First-principles data

## rhombohedral Ba2LaRuO6 [R-3], neutral V_{Ba}, 30-atom cell
DFT (PBEsol) results
remark: not the ground state
net μ_spin per cell: 6.998 μB
largest on-site spin moment: 1.452 μB

## orthorhombic Sc4In3N7 [Imm2], neutral H_{i}, 28-atom cell
r2SCAN meta-GGA results
remark: doubtful
net μ_spin per cell: 0.229 μB
largest on-site spin moment: 0.025 μB

## orthorhombic YScInN3 [Imm2], neutral V_{In}, 30-atom cell
DFT (PBEsol) results
remark: doubtful: the moment doesn't fit the electron count, so bands are partly filled on this k-mesh
net μ_spin per cell: 1.802 μB
largest on-site spin moment: 0.210 μB

## Hf2SnS2Se4 [P3m1], As substituting for Se (site 2 of 4), 1 in 16
rVV10 results
remark: doubtful: the moment doesn't fit the electron count, so bands are partly filled on this k-mesh
net μ_spin per cell: 0.555 μB
largest on-site spin moment: 0.098 μB

## triclinic SiO2 [P1], neutral B_{i}, 24-atom cell
DFT (PBEsol) results
net μ_spin per cell: 1 μB
largest on-site spin moment: 0.164 μB

## monoclinic MnSbS2Br [C2/m], Cr_{Mn} (next to 4 Br and 2 S), 25% Cr
revTPSS results
net μ_spin per cell: 19 μB
largest on-site spin moment: 4.461 μB

## triclinic Mg2CuAs2O8 [P-1], neutral He_{i}, 26-atom cell
r2SCAN+rVV10 results
net μ_spin per cell: 2 μB
largest on-site spin moment: 0.702 μB

## famatinite-type Cu3SbSe4, Mn_{Sb}, 1 in 4
HSE06 hybrid DFT results
net μ_spin per cell: 3.099 μB
largest on-site spin moment: 4.253 μB